Relaxed structures from a DFT study of Cr on Si's site at the Si core of the basal 30° Shockley partial in SiC (P63mc)

They can include metastable forms and reference structures, such as a clean host or a free molecule. Learned potentials proposed many of the starting structures, and made any amorphous part.

The defect in the dipole's cell (C448CrSi447, charge +2, net moment 2 μB), relaxed in r2SCAN:
896
Lattice="19.1785 -20.1684 -0.681 18.2296 20.1684 0.7312 0 0 12.3107" pbc="T T T"
C 20.722 -0.309 0.029
Si 11.869 0.266 0.048
Si 17.145 0.313 0.039
Si 20.82 -2.199 0.144
C 15.398 -0.328 0.092
C 17.271 -17.956 0.18
Si 20.838 -17.331 0.187
C 20.888 -15.441 0.243
C 20.899 -5.35 0.247
Si 19.105 -4.727 0.233
C 19.057 -2.831 0.165
C 24.449 -2.792 0.199
Si 15.491 -2.217 0.197
Si 26.23 -2.163 0.229
C 15.554 -15.432 0.278
Si 19.117 -14.806 0.253
C 19.142 -12.911 0.287
C 24.502 -12.926 0.311
Si 15.589 -12.282 0.322
Si 20.927 -12.289 0.288
C 15.593 -10.401 0.324
C 20.933 -10.397 0.301
Si 17.371 -9.769 0.301
Si 22.714 -9.764 0.322
C 17.362 -7.877 0.285
C 22.707 -7.86 0.318
Si 15.582 -7.258 0.299
Si 20.918 -7.244 0.285
C 15.563 -5.374 0.274
Si 13.782 -4.753 0.313
Si 24.475 -4.7 0.282
C 13.743 -2.861 0.278
Si 10.25 -2.316 0.337
C 13.807 -12.901 0.362
C 10.257 -10.391 0.428
C 26.288 -10.404 0.382
Si 12.037 -9.77 0.375
Si 28.071 -9.774 0.447
C 12.033 -7.891 0.357
Si 10.253 -7.282 0.418
Si 26.284 -7.223 0.389
C 10.249 -5.412 0.422
C 26.28 -5.306 0.357
C 28.067 -7.857 0.47
Si 8.479 -4.782 0.495
Si 29.894 -4.715 0.526
C 8.486 -2.905 0.534
C 31.671 -5.35 0.584
C 29.932 -2.805 0.573
Si 4.998 -2.22 0.646
Si 8.667 0.249 0.59
C 3.218 -2.843 0.659
Si 31.752 -2.199 0.666
C 5.072 -0.326 0.744
C 31.87 -0.297 0.8
Si 3.326 0.314 0.771
Si 35.426 0.324 0.822
Si 30.16 0.379 0.854
C 3.425 2.204 0.867
Si 7.051 2.788 0.935
Si 33.75 2.853 0.948
C 8.848 2.115 0.988
C 30.215 2.249 1.01
C 7.09 4.686 0.993
Si 5.304 5.338 0.96
Si 7.113 7.858 1.038
Si 28.492 2.938 1.15
Si 10.699 5.296 1.12
Si 32.026 5.384 1.063
C 10.691 7.212 1.121
C 28.484 4.796 1.165
C 26.71 7.292 1.238
Si 12.473 7.851 1.204
Si 28.487 7.91 1.174
C 12.465 9.754 1.212
Si 24.926 10.403 1.229
C 24.928 12.282 1.223
Si 12.473 12.918 1.24
C 24.999 2.264 1.336
C 12.499 4.685 1.259
C 23.183 4.756 1.333
Si 16.076 5.351 1.33
Si 26.709 5.42 1.251
C 16.053 7.248 1.284
C 21.385 7.267 1.314
Si 17.827 7.878 1.306
Si 23.152 7.901 1.289
C 17.818 9.767 1.292
C 23.15 9.777 1.268
Si 14.249 10.388 1.258
Si 19.596 10.401 1.292
C 14.252 12.292 1.276
C 19.603 12.294 1.297
Si 17.828 12.916 1.304
Si 23.158 12.911 1.269
C 17.851 14.806 1.332
C 23.173 14.793 1.298
Si 16.082 15.437 1.328
Si 21.41 15.432 1.332
C 14.342 2.191 1.427
C 19.709 2.217 1.439
Si 12.524 2.786 1.355
Si 17.916 2.839 1.434
Si 23.212 2.875 1.39
C 17.867 4.728 1.363
Si 21.4 5.379 1.351
C 16.129 17.335 1.386
Si 17.924 17.964 1.406
Si 19.807 0.323 1.548
Si 25.115 0.388 1.496
C 18.001 19.86 1.485
C 18.063 -0.32 1.583
C 23.381 -0.288 1.552
Si 14.452 0.3 1.605
C 19.931 -17.958 1.712
Si 18.172 -17.325 1.729
C 16.396 -2.844 1.736
C 21.738 -2.817 1.704
Si 18.15 -2.209 1.692
Si 23.506 -2.18 1.702
C 12.664 -0.35 1.696
C 18.216 -15.437 1.786
Si 16.452 -14.799 1.817
Si 21.795 -14.814 1.792
C 21.819 -12.915 1.825
Si 18.255 -12.286 1.831
Si 23.607 -12.295 1.847
C 18.26 -10.399 1.838
Si 20.04 -9.767 1.837
C 14.695 -7.879 1.847
C 20.031 -7.87 1.825
Si 18.248 -7.251 1.817
C 18.227 -5.363 1.783
C 23.583 -5.333 1.822
Si 16.441 -4.737 1.795
Si 21.782 -4.718 1.78
C 27.19 -2.742 1.832
Si 12.828 -2.232 1.809
C 16.472 -12.91 1.851
Si 12.926 -12.27 1.911
C 12.927 -10.397 1.906
C 23.61 -10.396 1.867
Si 14.703 -9.767 1.866
Si 25.393 -9.765 1.912
C 25.388 -7.85 1.918
Si 12.913 -7.263 1.884
Si 23.597 -7.235 1.861
C 12.895 -5.378 1.868
Si 11.114 -4.755 1.944
Si 27.183 -4.68 1.905
Si 9.364 -9.77 1.976
C 9.362 -7.897 1.962
Si 7.589 -7.273 2.022
Si 28.966 -7.234 2.026
C 7.598 -5.399 2.044
C 28.972 -5.319 2.039
C 11.068 -2.83 1.951
Si 5.838 -4.748 2.103
Si 32.581 -4.726 2.145
Si 7.665 -2.257 2.115
Si 29.019 -2.193 2.096
C 5.875 -2.855 2.16
C 32.625 -2.822 2.206
Si 2.349 -2.208 2.209
Si 34.433 -2.203 2.249
C 7.826 -0.366 2.193
C 2.418 -0.313 2.286
C 29.204 -0.293 2.309
C 34.513 -0.305 2.346
Si 0.669 0.321 2.306
Si 6.026 0.288 2.273
Si 32.767 0.338 2.367
C 6.125 2.175 2.441
Si 4.346 2.821 2.424
C 32.846 2.222 2.481
C 4.395 4.714 2.483
Si 9.781 2.727 2.618
Si 31.108 2.881 2.552
C 9.792 4.646 2.624
C 31.126 4.756 2.608
Si 8.002 5.308 2.556
C 8.008 7.222 2.582
Si 9.793 7.847 2.65
C 27.603 2.369 2.705
Si 29.372 5.422 2.69
C 29.375 7.292 2.702
C 9.787 9.755 2.676
Si 11.57 10.389 2.741
C 25.827 4.79 2.813
Si 13.395 5.329 2.8
C 13.376 7.232 2.759
C 24.044 7.283 2.827
Si 15.154 7.867 2.81
Si 20.492 7.889 2.85
Si 25.816 7.909 2.781
C 15.144 9.761 2.804
C 20.486 9.773 2.83
C 25.816 9.778 2.76
Si 16.925 10.395 2.827
Si 22.261 10.406 2.811
C 11.569 12.301 2.765
C 16.931 12.293 2.838
C 22.267 12.292 2.81
Si 15.153 12.914 2.824
Si 20.495 12.917 2.837
C 11.608 2.137 2.897
C 22.356 2.232 2.947
Si 25.82 2.925 2.853
C 15.193 4.715 2.87
C 20.528 4.738 2.902
Si 18.743 5.364 2.895
Si 24.045 5.404 2.857
C 18.722 7.257 2.852
C 15.175 14.81 2.852
C 20.516 14.803 2.866
Si 18.75 15.436 2.881
C 18.793 17.331 2.936
C 17.04 2.207 2.983
Si 15.239 2.825 2.954
Si 20.57 2.852 2.965
C 15.406 -0.333 3.136
C 20.705 -0.311 3.104
C 25.981 -0.267 3.076
Si 17.15 0.312 3.096
Si 22.445 0.339 3.066
Cr 27.718 0.512 3.093
C 19.052 -2.833 3.244
Si 20.813 -2.2 3.222
C 17.269 -17.955 3.256
Si 20.839 -17.331 3.263
C 20.889 -15.441 3.32
Si 19.118 -14.806 3.33
C 15.564 -5.374 3.348
C 20.897 -5.352 3.324
Si 19.103 -4.728 3.312
C 13.744 -2.865 3.334
C 24.439 -2.793 3.278
Si 15.492 -2.221 3.262
Si 26.224 -2.158 3.311
Si 11.793 0.256 3.297
C 15.553 -15.431 3.354
C 13.807 -12.899 3.439
C 19.142 -12.912 3.364
C 24.5 -12.923 3.388
Si 15.589 -12.282 3.397
Si 20.928 -12.289 3.365
C 15.593 -10.401 3.398
C 20.932 -10.397 3.378
Si 17.371 -9.769 3.378
Si 22.714 -9.765 3.4
C 12.033 -7.891 3.434
C 17.363 -7.877 3.361
C 22.706 -7.862 3.395
Si 15.583 -7.258 3.376
Si 20.917 -7.245 3.363
C 26.279 -5.306 3.438
Si 13.783 -4.755 3.385
Si 24.473 -4.703 3.362
C 10.257 -10.388 3.505
C 26.288 -10.404 3.46
Si 12.037 -9.769 3.451
Si 28.071 -9.773 3.525
C 28.067 -7.856 3.548
Si 10.253 -7.283 3.486
Si 26.283 -7.223 3.468
C 10.248 -5.414 3.492
Si 8.476 -4.788 3.584
Si 29.888 -4.704 3.608
C 8.474 -2.916 3.644
Si 10.229 -2.315 3.598
C 31.666 -5.343 3.662
C 3.219 -2.843 3.731
C 29.919 -2.783 3.661
Si 5 -2.22 3.715
Si 31.74 -2.197 3.746
C 5.082 -0.326 3.788
Si 3.33 0.313 3.827
Si 8.594 0.263 3.839
C 31.837 -0.294 3.887
Si 35.424 0.325 3.898
C 3.428 2.203 3.942
Si 30.128 0.396 4.003
Si 7.037 2.803 4.019
Si 33.748 2.854 4.025
Si 5.301 5.343 4.039
C 8.813 2.139 4.084
C 30.202 2.267 4.098
C 7.083 4.696 4.072
Si 32.025 5.386 4.141
Si 7.112 7.858 4.115
C 10.219 -0.505 4.16
Si 28.472 2.968 4.248
C 28.484 4.819 4.248
Si 10.701 5.296 4.195
C 10.691 7.212 4.197
C 12.504 4.689 4.33
Si 26.705 5.429 4.331
C 26.708 7.299 4.315
Si 12.473 7.851 4.281
Si 28.487 7.913 4.251
C 12.465 9.754 4.29
C 23.15 9.779 4.345
Si 14.248 10.39 4.336
Si 24.926 10.404 4.306
C 24.929 12.283 4.3
Si 12.471 12.921 4.318
Si 23.158 12.912 4.344
C 24.983 2.259 4.418
Si 12.538 2.797 4.427
C 17.865 4.726 4.442
C 23.179 4.757 4.411
Si 16.075 5.35 4.408
Si 21.398 5.379 4.428
C 16.052 7.247 4.362
C 21.384 7.268 4.391
Si 17.827 7.878 4.384
Si 23.151 7.903 4.367
C 17.818 9.767 4.369
Si 19.596 10.401 4.37
C 14.251 12.294 4.353
C 19.603 12.294 4.375
Si 17.827 12.916 4.382
C 17.851 14.807 4.41
C 23.174 14.794 4.371
Si 16.082 15.437 4.406
Si 21.41 15.433 4.408
C 14.359 2.192 4.499
C 19.705 2.216 4.519
Si 17.913 2.837 4.513
Si 23.206 2.874 4.468
C 16.128 17.336 4.462
Si 17.923 17.964 4.483
C 23.33 -0.296 4.625
Si 19.796 0.321 4.627
Si 25.051 0.366 4.575
C 17.998 19.86 4.562
C 18.045 -0.319 4.664
Si 14.538 0.299 4.667
C 19.934 -17.959 4.788
Si 18.173 -17.326 4.805
C 16.384 -2.841 4.814
C 21.728 -2.823 4.781
Si 18.142 -2.209 4.77
Si 23.491 -2.184 4.781
C 12.849 -0.365 4.753
C 18.216 -15.438 4.863
Si 16.452 -14.799 4.894
Si 21.792 -14.81 4.87
C 16.471 -12.909 4.928
C 21.818 -12.913 4.903
Si 18.255 -12.286 4.908
Si 23.607 -12.295 4.926
C 18.26 -10.399 4.916
C 23.61 -10.396 4.946
Si 14.709 -9.772 4.943
Si 20.039 -9.767 4.915
C 14.706 -7.891 4.925
C 20.03 -7.87 4.903
Si 18.246 -7.251 4.895
Si 23.596 -7.236 4.939
C 12.928 -5.417 4.945
C 18.223 -5.362 4.861
C 23.58 -5.337 4.899
Si 16.436 -4.736 4.873
Si 21.778 -4.721 4.858
C 27.19 -2.735 4.911
Si 12.874 -2.259 4.883
Si 12.927 -12.265 4.989
C 12.929 -10.393 4.983
Si 25.393 -9.765 4.99
C 9.365 -7.889 5.041
C 25.387 -7.85 4.997
Si 12.931 -7.282 4.961
Si 11.154 -4.835 5.018
Si 27.184 -4.673 4.985
C 11.168 -3.007 5.02
Si 9.366 -9.766 5.054
Si 7.588 -7.274 5.101
Si 28.965 -7.231 5.104
C 7.59 -5.404 5.124
C 28.972 -5.317 5.117
Si 5.828 -4.754 5.181
Si 32.582 -4.725 5.222
C 5.843 -2.868 5.239
Si 7.602 -2.25 5.197
Si 29.014 -2.163 5.204
C 32.627 -2.822 5.279
Si 2.355 -2.208 5.286
Si 34.432 -2.202 5.324
C 7.615 -0.357 5.293
C 2.436 -0.312 5.362
C 34.515 -0.304 5.416
Si 0.676 0.32 5.381
Si 5.929 0.304 5.364
C 29.133 -0.258 5.469
Si 32.772 0.341 5.451
C 6.101 2.189 5.521
Si 4.335 2.833 5.504
C 32.846 2.226 5.557
Si 31.108 2.885 5.638
C 4.388 4.722 5.561
Si 8.004 5.309 5.633
Si 9.8 2.74 5.686
C 9.798 4.653 5.7
C 31.128 4.762 5.687
C 8.009 7.222 5.66
Si 9.794 7.846 5.728
C 27.583 2.379 5.786
Si 29.377 5.437 5.769
C 13.375 7.23 5.837
C 29.378 7.303 5.779
C 9.788 9.755 5.753
C 25.816 9.782 5.838
Si 11.57 10.39 5.819
C 11.569 12.302 5.842
C 10.245 -0.514 5.899
Si 25.823 2.941 5.921
C 25.82 4.802 5.888
Si 13.393 5.326 5.881
Si 24.045 5.409 5.933
C 18.722 7.257 5.93
C 24.042 7.287 5.904
Si 15.153 7.866 5.888
Si 20.492 7.889 5.928
Si 25.815 7.913 5.859
C 15.143 9.761 5.881
C 20.486 9.773 5.908
Si 16.925 10.395 5.905
Si 22.261 10.407 5.889
C 16.93 12.293 5.916
C 22.268 12.294 5.888
Si 15.153 12.915 5.902
Si 20.496 12.917 5.914
C 15.175 14.81 5.929
C 20.517 14.804 5.943
C 11.639 2.155 5.957
C 22.356 2.231 6.029
Si 15.235 2.824 6.035
Si 20.571 2.851 6.044
C 15.191 4.714 5.951
C 20.528 4.738 5.98
Si 18.743 5.364 5.973
Si 18.751 15.437 5.958
C 18.796 17.333 6.012
C 25.935 -0.288 6.097
Si 22.437 0.338 6.148
Si 27.571 0.56 6.15
C 17.038 2.207 6.066
C 15.399 -0.329 6.248
C 20.701 -0.313 6.186
Si 11.869 0.266 6.204
Si 17.147 0.313 6.196
C 17.27 -17.955 6.333
Si 20.838 -17.331 6.342
C 19.051 -2.834 6.321
Si 20.811 -2.202 6.3
C 15.554 -15.431 6.432
C 20.888 -15.441 6.398
Si 19.117 -14.806 6.408
C 19.141 -12.911 6.442
Si 20.927 -12.289 6.443
C 17.363 -7.877 6.441
Si 20.917 -7.246 6.441
C 15.563 -5.373 6.429
C 20.896 -5.354 6.403
Si 19.102 -4.729 6.389
Si 24.468 -4.704 6.439
C 13.743 -2.861 6.433
C 24.427 -2.802 6.354
Si 15.492 -2.218 6.353
Si 26.199 -2.15 6.373
C 13.807 -12.898 6.518
C 24.502 -12.926 6.466
Si 15.589 -12.281 6.477
C 15.593 -10.4 6.479
C 20.932 -10.397 6.457
C 26.288 -10.404 6.537
Si 12.038 -9.769 6.531
Si 17.371 -9.769 6.456
Si 22.714 -9.765 6.478
C 12.034 -7.89 6.512
C 22.706 -7.861 6.474
Si 15.583 -7.258 6.455
Si 26.283 -7.22 6.546
C 26.278 -5.301 6.516
Si 13.782 -4.753 6.468
Si 10.25 -2.316 6.492
C 10.258 -10.388 6.584
Si 28.071 -9.772 6.602
C 28.066 -7.855 6.625
Si 10.253 -7.282 6.573
C 10.249 -5.412 6.577
C 31.671 -5.347 6.739
Si 8.479 -4.782 6.65
Si 29.895 -4.704 6.685
C 8.486 -2.905 6.689
C 29.935 -2.795 6.736
Si 8.667 0.249 6.745
C 3.218 -2.843 6.814
Si 4.998 -2.22 6.801
Si 31.753 -2.193 6.824
C 5.072 -0.326 6.899
Si 3.325 0.314 6.925
C 31.871 -0.293 6.962
Si 35.423 0.325 6.974
Si 30.148 0.362 7.044
C 3.425 2.204 7.022
C 8.848 2.115 7.143
Si 7.051 2.787 7.09
Si 33.749 2.854 7.103
C 7.09 4.686 7.148
Si 5.305 5.338 7.115
C 30.202 2.251 7.168
Si 32.025 5.387 7.22
Si 7.113 7.858 7.193
Si 28.486 2.986 7.301
C 28.491 4.832 7.321
Si 10.699 5.296 7.276
C 10.691 7.212 7.277
Si 28.487 7.914 7.331
C 12.499 4.685 7.414
Si 26.708 5.432 7.404
C 16.053 7.248 7.439
C 26.709 7.301 7.392
Si 12.473 7.852 7.359
Si 23.151 7.903 7.445
C 12.465 9.755 7.367
C 17.818 9.767 7.447
C 23.15 9.779 7.423
Si 14.249 10.389 7.414
Si 19.596 10.402 7.448
Si 24.926 10.404 7.385
C 14.252 12.293 7.431
C 24.929 12.282 7.379
Si 12.473 12.92 7.395
Si 23.158 12.911 7.424
C 24.998 2.255 7.493
Si 12.524 2.786 7.511
Si 23.216 2.872 7.545
C 17.867 4.727 7.52
C 23.182 4.755 7.489
Si 16.076 5.351 7.486
Si 21.4 5.378 7.506
C 21.384 7.267 7.469
Si 17.827 7.878 7.461
C 19.603 12.294 7.453
Si 17.827 12.916 7.459
C 17.851 14.807 7.487
C 23.173 14.793 7.454
Si 16.082 15.438 7.483
Si 21.41 15.433 7.488
C 16.128 17.336 7.538
Si 25.062 0.36 7.634
C 14.343 2.191 7.582
C 19.708 2.217 7.598
Si 17.916 2.839 7.591
Si 17.923 17.964 7.56
C 17.998 19.86 7.636
C 18.062 -0.321 7.743
C 23.344 -0.298 7.713
Si 19.805 0.322 7.71
Si 18.149 -2.21 7.849
Si 14.453 0.3 7.761
C 19.931 -17.958 7.866
Si 18.172 -17.325 7.883
C 18.216 -15.438 7.941
Si 21.795 -14.814 7.947
C 18.226 -5.363 7.94
Si 21.779 -4.721 7.936
C 16.395 -2.845 7.892
C 21.73 -2.823 7.861
Si 23.495 -2.187 7.859
C 12.665 -0.35 7.852
Si 16.452 -14.799 7.972
C 16.472 -12.91 8.006
C 21.819 -12.915 7.98
Si 18.255 -12.286 7.986
Si 23.607 -12.295 8.003
C 18.26 -10.399 7.994
C 23.61 -10.396 8.023
Si 14.704 -9.767 8.021
Si 20.04 -9.767 7.993
C 14.695 -7.878 8.003
C 20.031 -7.87 7.982
Si 12.914 -7.262 8.039
Si 18.247 -7.251 7.974
Si 23.596 -7.235 8.018
C 12.895 -5.377 8.024
C 23.581 -5.335 7.979
Si 16.44 -4.738 7.951
C 27.205 -2.72 7.979
Si 12.829 -2.232 7.965
Si 12.926 -12.267 8.068
C 12.928 -10.395 8.061
Si 9.364 -9.77 8.132
Si 25.393 -9.764 8.067
C 9.362 -7.897 8.118
C 25.387 -7.849 8.074
Si 11.114 -4.755 8.099
Si 27.19 -4.665 8.059
C 11.068 -2.83 8.106
Si 7.589 -7.273 8.178
Si 28.966 -7.231 8.181
C 7.597 -5.399 8.2
C 28.975 -5.318 8.194
Si 5.838 -4.748 8.258
Si 32.583 -4.726 8.301
C 5.875 -2.855 8.315
Si 7.665 -2.257 8.27
Si 29.049 -2.169 8.277
C 7.826 -0.366 8.348
C 32.63 -2.823 8.36
Si 2.348 -2.208 8.363
Si 34.435 -2.202 8.404
C 2.417 -0.313 8.44
Si 6.026 0.288 8.428
C 34.522 -0.305 8.5
Si 0.668 0.321 8.46
Si 32.776 0.335 8.529
Si 27.639 0.554 8.525
C 29.275 -0.291 8.578
C 6.125 2.175 8.596
C 32.85 2.222 8.635
Si 4.345 2.82 8.579
C 4.395 4.714 8.638
Si 31.109 2.875 8.705
Si 8.002 5.308 8.712
C 8.009 7.222 8.737
Si 9.781 2.727 8.774
C 9.792 4.646 8.779
C 31.128 4.756 8.764
Si 29.376 5.428 8.849
Si 9.793 7.847 8.805
C 9.787 9.755 8.831
C 27.624 2.371 8.864
C 13.376 7.232 8.914
C 29.377 7.298 8.861
Si 25.816 7.91 8.937
C 25.816 9.779 8.917
Si 11.57 10.389 8.896
C 11.569 12.301 8.92
Si 25.852 2.931 8.992
C 15.193 4.715 9.025
C 25.829 4.794 8.963
Si 13.395 5.329 8.955
Si 24.051 5.404 9.009
C 18.722 7.257 9.008
C 24.044 7.284 8.982
Si 15.154 7.866 8.965
Si 20.492 7.888 9.005
C 15.144 9.761 8.959
C 20.486 9.772 8.986
Si 16.925 10.395 8.983
Si 22.261 10.406 8.967
C 16.931 12.293 8.993
C 22.267 12.292 8.966
Si 15.154 12.914 8.979
Si 20.495 12.917 8.992
C 15.177 14.81 9.007
C 20.515 14.803 9.021
Si 18.749 15.437 9.036
C 11.608 2.137 9.053
C 17.04 2.207 9.139
C 22.362 2.231 9.105
Si 15.239 2.825 9.11
Si 20.574 2.851 9.122
C 20.529 4.737 9.058
Si 18.744 5.364 9.051
C 18.792 17.331 9.09
C 26.072 -0.245 9.195
Si 22.452 0.339 9.23
C 15.406 -0.333 9.293
C 20.712 -0.311 9.271
Si 17.15 0.312 9.254
C 17.272 -17.955 9.412
Si 20.839 -17.331 9.418
C 19.054 -2.832 9.402
C 24.451 -2.788 9.427
Si 15.492 -2.221 9.418
Si 20.815 -2.2 9.381
Si 26.234 -2.133 9.449
C 15.555 -15.431 9.51
C 20.888 -15.441 9.475
Si 19.117 -14.806 9.485
C 19.142 -12.912 9.52
C 24.5 -12.923 9.544
Si 20.928 -12.289 9.521
C 20.932 -10.397 9.534
Si 17.371 -9.769 9.534
C 17.363 -7.877 9.517
Si 15.583 -7.258 9.532
Si 20.917 -7.245 9.52
C 15.564 -5.374 9.504
C 20.897 -5.352 9.482
Si 13.783 -4.756 9.541
Si 19.103 -4.728 9.468
Si 24.477 -4.696 9.514
C 13.744 -2.865 9.49
Si 11.793 0.256 9.452
C 13.807 -12.9 9.595
Si 15.589 -12.282 9.553
C 15.593 -10.401 9.554
C 26.288 -10.404 9.615
Si 12.037 -9.77 9.607
Si 22.714 -9.765 9.556
C 12.033 -7.891 9.589
C 22.706 -7.861 9.552
Si 10.253 -7.283 9.641
Si 26.285 -7.22 9.621
C 10.248 -5.414 9.647
C 26.282 -5.301 9.589
C 10.257 -10.389 9.663
Si 28.071 -9.773 9.679
C 28.067 -7.856 9.702
Si 8.476 -4.788 9.739
C 31.673 -5.351 9.817
Si 29.896 -4.712 9.764
C 8.474 -2.916 9.8
C 29.939 -2.808 9.82
Si 10.229 -2.315 9.753
C 3.218 -2.843 9.886
Si 5 -2.22 9.87
Si 31.757 -2.195 9.906
C 5.081 -0.326 9.943
Si 3.329 0.313 9.983
Si 8.594 0.263 9.994
C 31.876 -0.296 10.057
Si 35.429 0.324 10.054
Si 30.15 0.363 10.102
C 3.427 2.203 10.097
C 8.812 2.139 10.239
Si 7.037 2.803 10.175
Si 33.751 2.853 10.179
C 7.083 4.696 10.227
Si 5.301 5.343 10.194
C 10.219 -0.505 10.315
C 30.22 2.243 10.25
Si 32.026 5.384 10.295
Si 7.112 7.857 10.27
Si 28.504 2.944 10.368
C 28.488 4.801 10.405
Si 10.7 5.296 10.35
C 10.691 7.212 10.353
Si 12.473 7.851 10.436
Si 28.487 7.911 10.41
C 12.465 9.754 10.445
C 12.504 4.689 10.485
Si 26.712 5.422 10.481
C 16.053 7.246 10.517
C 21.385 7.267 10.547
C 26.711 7.294 10.47
Si 17.827 7.878 10.539
Si 23.153 7.901 10.522
C 17.818 9.767 10.524
C 23.15 9.778 10.501
Si 14.249 10.388 10.491
Si 19.596 10.401 10.526
Si 24.926 10.404 10.462
C 14.253 12.292 10.509
C 19.603 12.294 10.531
C 24.929 12.283 10.456
Si 12.474 12.918 10.473
Si 17.828 12.915 10.537
Si 23.158 12.912 10.5
C 23.174 14.794 10.526
C 25.007 2.268 10.565
Si 12.537 2.797 10.582
Si 23.219 2.875 10.619
C 17.866 4.726 10.597
C 23.185 4.756 10.565
Si 16.075 5.35 10.564
Si 21.402 5.378 10.583
C 17.852 14.806 10.565
Si 16.083 15.437 10.561
Si 21.41 15.433 10.563
C 16.13 17.335 10.618
Si 17.925 17.964 10.639
Si 25.12 0.391 10.688
C 14.359 2.192 10.654
C 19.707 2.216 10.675
Si 17.914 2.837 10.669
C 18.002 19.86 10.718
C 18.048 -0.318 10.822
C 23.394 -0.29 10.786
Si 14.537 0.299 10.823
Si 19.801 0.323 10.787
C 19.934 -17.959 10.944
C 21.743 -2.817 10.936
Si 18.144 -2.208 10.927
Si 23.512 -2.183 10.933
C 12.848 -0.365 10.909
Si 18.174 -17.326 10.961
C 18.217 -15.438 11.019
Si 16.453 -14.8 11.05
Si 21.792 -14.81 11.025
C 18.223 -5.362 11.018
Si 16.436 -4.736 11.029
Si 21.784 -4.718 11.013
C 16.386 -2.841 10.971
Si 12.874 -2.259 11.038
C 16.471 -12.909 11.084
C 21.818 -12.913 11.058
Si 12.926 -12.27 11.145
Si 18.255 -12.286 11.064
Si 23.607 -12.295 11.081
C 12.928 -10.396 11.139
C 18.26 -10.399 11.071
C 23.61 -10.396 11.101
Si 14.708 -9.773 11.099
Si 20.039 -9.767 11.071
Si 25.394 -9.765 11.144
C 14.705 -7.892 11.08
C 20.03 -7.87 11.059
Si 12.93 -7.283 11.117
Si 18.246 -7.251 11.051
Si 23.598 -7.234 11.093
C 12.928 -5.417 11.101
C 23.585 -5.332 11.054
Si 27.187 -4.674 11.136
C 27.198 -2.734 11.061
Si 9.365 -9.767 11.21
C 9.365 -7.89 11.196
C 25.388 -7.849 11.15
Si 11.154 -4.835 11.174
C 11.168 -3.007 11.176
Si 7.588 -7.274 11.257
Si 28.966 -7.235 11.258
C 7.59 -5.404 11.28
C 28.973 -5.324 11.271
Si 5.828 -4.754 11.336
Si 29.026 -2.186 11.34
Si 32.585 -4.729 11.378
C 5.843 -2.868 11.394
C 32.634 -2.828 11.439
Si 2.356 -2.208 11.442
Si 7.602 -2.25 11.352
C 7.614 -0.357 11.448
Si 34.438 -2.203 11.483
C 2.437 -0.312 11.518
Si 0.677 0.319 11.538
Si 5.929 0.304 11.52
C 29.178 -0.278 11.596
C 34.529 -0.306 11.579
Si 32.789 0.336 11.597
C 6.101 2.189 11.676
C 32.855 2.222 11.714
Si 4.335 2.832 11.659
C 4.388 4.721 11.716
Si 9.8 2.74 11.841
Si 31.118 2.879 11.779
C 31.13 4.756 11.841
Si 8.004 5.309 11.788
C 8.009 7.222 11.815
C 27.602 2.332 11.935
C 9.798 4.653 11.856
Si 29.376 5.42 11.923
C 29.377 7.291 11.938
Si 9.794 7.846 11.883
C 9.788 9.755 11.908
Si 27.626 0.538 11.983
C 25.829 4.791 12.043
Si 13.393 5.326 12.036
C 13.375 7.23 11.993
Si 15.154 7.865 12.043
Si 25.818 7.908 12.014
C 15.144 9.76 12.037
C 25.817 9.779 11.994
Si 11.57 10.388 11.974
Si 22.262 10.406 12.044
C 11.569 12.3 11.997
C 22.268 12.293 12.043
C 10.244 -0.514 12.054
C 11.639 2.155 12.112
Si 25.83 2.934 12.078
C 15.191 4.714 12.106
C 20.531 4.737 12.134
Si 18.744 5.364 12.128
Si 24.05 5.404 12.087
C 18.723 7.257 12.085
C 24.045 7.283 12.059
Si 20.493 7.888 12.082
C 20.486 9.772 12.064
Si 16.925 10.394 12.06
C 16.931 12.292 12.071
Si 15.154 12.913 12.057
Si 20.496 12.917 12.07
C 15.178 14.808 12.085
C 20.517 14.804 12.098
Si 18.751 15.437 12.114
C 17.037 2.208 12.22
C 22.366 2.232 12.179
Si 15.235 2.824 12.19
Si 20.575 2.851 12.197
C 18.796 17.332 12.169
C 26.055 -0.267 12.309
Si 22.468 0.342 12.3
